In-Ga-Zn oxide (amorphous, 2:1:1 metal atomic ratio), O atom (of a hydroxyl; neighbours Ga at 1.87 Å (which has 4 O), In at 2.17 Å (6 O); H at 0.983 Å; 0.98 Å from the defect) at interstitial H (charge +1; as a hydroxyl; nearest metals Ga at 2.3 Å, In at 2.6 Å, In at 2.8 Å, Ga at 3.1 Å and In at 3.2 Å), broadening width 1 eV, energies corrected to reproduce the experimental peak in ZnO; LAK with a full core hole on r2SCAN geometries (remark: such values missed their lab check; a learned potential made the glass; includes a lasting rearrangement of the glass); O K-edge absorption onset at a cross section of 0.25 Mb 534.01 eV; E_centroid (O K-edge XAS, 528–548 eV) 539.41 eV; X-ray absorption peak energy E_p (O K edge, 1st of 2 peaks) 537.1 eV; O K-edge absorption peak energy (2nd of 2 peaks) 539.2 eV
amorphous ternary oxide containing gallium and zinc in a mole ratio of 5 to 1, O atom (neighbours Ga at 1.82 Å (which has 4 O), Zn at 1.95 Å (4 O), Zn at 2.01 Å (4 O)), undefected host, quenched structure no. 1, broadening width 1 eV, energies corrected to reproduce the experimental peak in ZnO; LAK with a full core hole on r2SCAN geometries (remark: such values missed their lab check; a learned potential made the glass); O K-edge absorption onset at a cross section of 0.25 Mb 531.70 eV; E_centroid (O K-edge XAS, 528–548 eV) 538.63 eV; X-ray absorption peak energy E_p (O K edge, 1st of 2 peaks) 533.0 eV; O K-edge absorption peak energy (2nd of 2 peaks) 539.3 eV
amorphous InGaZnO4 of low density (5.24 g/cm³), O atom (neighbours Ga at 1.91 Å (which has 4 O), Ga at 1.91 Å (4 O), In at 2.33 Å (5 O), In at 2.42 Å (6 O)), defect-free, quenched sample 5, 1 eV broadening, energy scale calibrated to ZnO's measured peak; LAK with a full core hole on r2SCAN geometries (remark: such values missed their lab check; a learned potential made the glass); O K-edge absorption onset at a cross section of 0.25 Mb 532.45 eV; E_centroid (O K-edge XAS, 528–548 eV) 538.37 eV; X-ray absorption peak energy E_p (O K edge, 1st of 2 peaks) 534.3 eV; O K-edge absorption peak energy (2nd of 2 peaks) 537.7 eV
In-Ga-Zn oxide (amorphous, 3:2:1 metal atomic ratio), O atom (neighbours Ga at 1.94 Å (which has 4 O), In at 2.13 Å (5 O), In at 2.17 Å (4 O), In at 2.24 Å (6 O)), undefected host, quenched structure no. 2, broadening width 1 eV, energies corrected to reproduce the experimental peak in ZnO; r2SCAN with half a core hole (remark: such values missed their lab check; a learned potential made the glass); O K-edge absorption onset at a cross section of 0.25 Mb 532.20 eV; E_centroid (O K-edge XAS, 528–548 eV) 538.64 eV; X-ray absorption peak energy E_p (O K edge, 1st of 3 peaks) 533.8 eV; O K-edge absorption peak energy (2nd of 3 peaks) 537.7 eV; energy position of peak 3 of 3 in the O K-edge absorption spectrum 544.6 eV